Simulation summary

At the r²SCAN+rVV10 level, tetragonal (P42/nmc) Hf0.5Zr0.5O2 with Sc on 12.5% of the cation sites and compensating vacancies on 3.12% of the O sites (clamped to the polar phase's (111) plane at -2% biaxial strain, in its own lowest orientation, one quasi-random Hf14Zr14Sc4O62 cell) shows an effective coordination of Sc atoms of 6.1, an average first-shell bond length of Sc of 2.121 Å, an effective coordination of Hf atoms of 6.9, an average first-shell bond length of Hf of 2.140 Å, an effective coordination of Zr atoms of 6.9 and an average first-shell bond length of Zr of 2.156 Å.
According to ωB97X-D3(BJ), gaseous MoEtCl4⁻ (triplet, anion of: tetrachloro(ethyl)molybdenum) has a net atomic charge of molybdenum in the Hirshfeld scheme of 0.52 e, an ethyl group Hirshfeld charge q(Et) of -0.21 e, a Hirshfeld q_min(Cl) of -0.38 e, a max. Hirshfeld charge on one Cl atom of -0.27 e, a Hirshfeld spin density on Mo of 1.68 and a Hirshfeld spin population on the ethyl ligand of 0.01.
According to harmonic transition-state theory on r²SCAN+rVV10//rev-vdW-DF2, the reaction H2O* + O* → 2 OH* on Mo(110) precovered with 10.7 O per nm² (in-plane cell area 1.12 nm²) (remark: the same calculation in rev-vdW-DF2 missed its lab check on clean surfaces' barriers; the layer has a lower arrangement that the search missed) has a log10 of the backward rate constant in site⁻¹ s⁻¹ at 300 °C and unit coverages of 5.2.
At the r²SCAN+rVV10 level, a surface Ru atom (bonded to 9 Ru, and to C of the adsorbate; 0.1 Å above the adsorbate-free surface's top heavy atom) beside reacted EtI (split into C2H5 (on Ru) and I (on Ru)) on bare Ru(0001) (coverage 0.99 per nm²) (remark: other products may be lower) shows a smallest bond length d(Ru–Ru) of 2.59 Å, a maximum Ru–Ru bond length of 2.77 Å and a Ru–C(ads) bond length of 2.17 Å.